| Formula | Space group | Case | Theory | Remark | Result |
|---|---|---|---|---|---|
| cubic TiV2O4 | Fd-3m | - | r2SCAN+rVV10 | - | ΔE_f -2.81 eV atom⁻¹ |
| (113) monoclinic HfAu9 surface | C2/m | - | PET-MAD | - | non-dissociative H2O adsorption energy for structures optimised and evaluated with a machine-learning interatomic potential -1.28 eV |
| orthorhombic AlHf23N12 | Pmm2 | - | GGA-PBEsol | - | cell volume per atom 15.0 Å^3/atom |
| rhombohedral Mo3Te4 | R-3 | temperature: 300 | Boltzmann equation in PET-MAD, on a structure that the potential relaxed and DFT didn't | without scattering by electrons; metallic, and in good metals electrons carry most of the heat; the lattice part leaves out scattering by electrons, so may be too high | phononic thermal conductivity κ_ph parallel to the crystallographic b axis at room temperature from the BTE with a machine learning potential (MLP) 2.82 W/(m K); c-axis κ_lat at room temperature from Boltzmann transport with a machine-learned force field 3.35 W/(m K) |
| (110) cubic Ce3PI3 surface | I4_132 | - | r²SCAN | - | r2SCAN-calculated energy of nondissociative adsorption of H2 -0.18 eV |
| (001) monoclinic RbAlTi3O8 surface | Cm | - | r²SCAN | may be polar | γ_surf 1.03 J/m2 |
| tetragonal Ti4Ni4Ge7 | I4/mmm | - | r²SCAN | - | magnetic moment per atom 0.00 μB per atom |
| cubic ScW7Mo24 | Fm-3m | - | r²SCAN | - | shear modulus G 130 GPa; modulus of elasticity 336 GPa |